Calculations on a neutral Ga vacancy in FeInGaO4 (space group Imma) (28-atom cell) with HSE12s yield a total magnetization of the cell of 19 μB and a largest local spin magnetic moment μ_spin of 4.205 μB. With DFT (PBEsol), we obtain for V11Pt (space group Immm) a V/N of 13.0 Å^3/atom. Calculations on a neutral Cr vacancy in FrK2CrO4 (space group I-42m) (32-atom cell) with LC-ωPBE (remark: doubtful) yield a calculated widest band gap in the vicinity of the Fermi level of 4.643 eV and a calculated electronic gap between occupied and empty levels of 4.643 eV. With DFT-LDA, we obtain for a neutral vacant sulfur site (VS) (site 2 of 5) in trigonal Hf2 S10 Ta1 Zr2 (space group P3̄m1, No. 164) (simulation box of 45 atoms) a density of states N(E) averaged over approximately E_F ± 0.4 eV of 0.185 states/eV per atom. Calculations on a neutral germanium antisite on the cobalt site (GeCo) (6-fold site) in rhombohedral Co7 Ge3 Si3 Ti4 (space group R3m, No. 160) (simulation box of 34 atoms) with HSEsol yield a density of states N(E) averaged over approximately E_F ± 0.4 eV of 0.466 states/eV per atom. With HSE06 hybrid DFT, we obtain for tetragonal Cr1 Mo3(110) (space group P4/mmm, No. 123) (6.5 Å thick film) an E_vac − E_F of 4.76 eV. With HSE06 hybrid DFT, we obtain for monoclinic Co1 F5 Y1 (space group C2/c, No. 15) a calculated widest band gap in the vicinity of the Fermi level of 5.027 eV, a calculated electronic gap between occupied and empty levels of 5.027 eV and a largest local spin magnetic moment μ_spin of 2.726 μB. With OFR2, we obtain for a chlorine-for-oxygen substitution (ClO) (next to 2 Ru) in layered perovskite Sr₂RuO₄ (space group I4/mmm, No. 139) (x_Cl = 25%) a density of states N(E) averaged over approximately E_F ± 0.4 eV of 0.535 states/eV per atom.